Simulation summary

We ran PBEsol on r2SCAN geometries on vacancy-mediated migration of tungsten in tantalum nitride (TaN) (P-62m) (on Ta's site, paired with a vacancy of Ta) (remark: the same calculation in r2SCAN missed its lab check; may not be converged with the cell's size; a lower path may be missing) and found that its Ea for diffusion at constant cv is 4.08 eV.
When the band of the rock of CH3 bonded to Si (the 2nd highest in wavenumber of 3 such; 2 modes per cell) at the reacting site before the step O-SiMe3* + AlMe3 → O-AlMe2* + SiMe4 (earlier: SiMe3(NMe2) binds at O-H and loses NMe2 as HNMe2) on OH-terminated α-Al2O3(0001) with 15.3 bridging OH nm⁻² (1.4 nm² cell) is calculated with r2SCAN+rVV10, the contribution of the assigned motion to the band is 58 %.
We ran HSE06 ΔSCF on r2SCAN+rVV10 geometries on a surface N atom (bonded to 2 H and Si, and to C of the adsorbate; donating an H bond to N; 0.6 Å below the adsorbate-free surface's top heavy atom) beside intact adsorbed acetone on NH2-, OH- and NH-terminated amorphous Si2N2O (1.7, 3.4 and 3.4 per nm², respectively) (coverage 0.85 per nm²) (remark: its lab check passed, but had no case like this; one small patch, and a learned potential made the glass; the surface is metastable, as it has a lower form) and found that its EB(N 1s) (adsorbate-free surface E_vac = 0, calibrated to one experimental line) is 404.87 eV and its nitrogen 1s core-electron binding energy shift (ΔCEBE) from the same level in the substrate is 2.61 eV.
When one N atom on free-standing monolayer 1H-WS2 with one S vacancy in the upper face (where it lands from below) is calculated with r2SCAN+rVV10, the out-of-plane height above the sheet mid-plane is -3.12 Å, the Bader charge on N is -0.94 e, the site-projected magnetic moment of N inside its PAW sphere is 0.55 μB, the minimum interatomic distance d_min between guest nitrogen and the sheet's sulfur is 1.54 Å, the largest shift in position of a sheet atom is 0.08 Å and the net spin magnetisation is 1 μB.
When polar orthorhombic (Pca21) ZrO2 with Ba on 6.25% of the cation sites and W on 6.25% of the cation sites (stress-free, one quasi-random Zr28Ba2W2O64 cell, uniform polarization reversal with oxygen crossing the cation planes, through Pbcm) is calculated with r2SCAN+rVV10, the average anion displacement during polarization switching, measured against the cations is 0.833 Å and the path-averaged Z* per anion is -2.02 e.
When gaseous W(GeH3O)(OH)Cl2 is calculated with PW6B95-D3(BJ)//ωB97X-D3(BJ) (remark: strong spin-orbit coupling is left out), the ΔEST (singlet minus triplet) is 17.4 kJ/mol.
When AlN (space group P63mc) doped with 1.3×10²¹ cm⁻³ Tl (2.78% of the Al sublattice) (periodic charge-neutral doping, pristine r2SCAN lattice constants, SOC not included) is calculated with r2SCAN (remark: not checked against measurements), the doping-induced energy shift of the bottom level of the split CB edge manifold is -0.772 eV, the unfolded spectral weight of the lowest component of the split conduction band minimum is 54 %, the change in energy on doping of the second-lowest level arising from the conduction band edge splitting is 0.488 eV and the unfolded spectral weight of the second-lowest component of the split conduction band minimum is 44 %.
When Mg migration by the vacancy mechanism in Ag (Fm-3m) (path: the lowest for long-range travel, on Ag's site, paired with a vacancy of Ag) is calculated with RPBE (remark: the same calculation in PBEsol missed its lab check), the volume of migration, defined as +∂Em/∂p is 3.9 Å³, the lowest slope of migration energy vs. tensile biaxial strain in the (111) plane among hop orientations is -24 meV/%, the rate of change of the diffusion barrier with equibiaxial tensile strain in the (111) plane, highest value over orientations is -17 meV/%, the smallest signed change in migration barrier per unit tensile strain over all orientations, uniaxial stress along [100] is -45 meV/% and the highest change in migration barrier per unit tensile strain over all orientations, uniaxial stress along [100] is 19 meV/%.
We ran RPBE on rescaled r2SCAN geometries on a free-standing 0.77 nm diameter [100] nanowire of Pt2Si (I4/mmm) (12 atoms per repeat, as Pt8Si4, 300 K, current along the wire) (remark: not checked against measurements) and found that its ballistic conductance G with a rigid -0.2 eV shift of the Fermi level is 2.86 G₀, its ballistic conductance G with a rigid -0.1 eV shift of the Fermi level is 1.37 G₀, its ballistic conductance G with a rigid +0.1 eV shift of the Fermi level is 1.52 G₀ and its ballistic conductance G with a rigid +0.2 eV shift of the Fermi level is 1.14 G₀.
When a Pca2_1 Hf0.5Zr0.5O2(001) ferroelectric capacitor with Si-terminated CoSi2(001) electrodes under short-circuit boundary conditions (8 cation planes thick, ordered alloy, fluorite-type CoSi2 strained to fit the film, abrupt single-domain model, polarization counted from cubic fluorite, with 1/2 O added and 1/2 H added for each outermost cation at its top interface, at the bottom electrode) is calculated with RPBE on r2SCAN+rVV10 geometries (remark: the same calculation in r2SCAN+rVV10 missed its lab check; the electrode is strained by up to 5.1%; an electrode reconstructed; electrons in the film probably pin an interface's barrier; includes any change in the interface's bonding), the ΔφBn on switching P from pointing toward the electrode to pointing away from it is -0.21 eV.
We ran r2SCAN+rVV10 on the etch step HCl(g) → Cl (on 1 Zr) + H (on 1 O), with the surface's Zr-F, Zr-F and Zr-F formed, and F-Zr, Zr-F and Zr-F parted (HCl splitting its H-Cl bond, starting over Zr and O) on fluorinated m-ZrO2 (-111) surface with 18.0 F per nm² (1.33 nm² cell) (remark: not checked against measurements; a higher saddle may lie on the way; the saddle covers only a later part of the step; the surface is metastable, as it has a lower form) and found that its intrinsic activation barrier (referenced to the adsorbed reactants) is 0.95 eV, its ΔE‡ measured from the separated reactants is 0.57 eV and its effective barrier (largest energy rise from an earlier to a later state along the pathway) is 0.95 eV.
When a surface Cu atom (bonded to O; 2.9 Å below the adsorbate-free surface's top heavy atom; one of 3 alike) beside reacted AlMe2(OiPr) (split into C4H10AlO (on Cu and O) and CH3 (on O)) on bare Cu2O(111) (coverage 0.81 per nm²) is calculated with HSE06 ΔSCF on r2SCAN+rVV10 geometries (remark: its lab check passed, but had no case like this; another termination may be more stable; the surface is metastable, as it has a lower form; includes a rearrangement of the slab; other products may be lower; less sure for a transition metal in a compound), the copper 2p3/2 core-electron binding energy shift (ΔCEBE) from the same level in the substrate is 0.22 eV.